Calculated properties

## MgSrBaB2S6 [Cm]
HSE06 results
remark: doubtful: it includes the strain energy of another functional's geometry
mixing energy relative to Ba2MgB2S6 and Sr2MgB2S6 in the C2/m structure: 2.510 meV atom⁻¹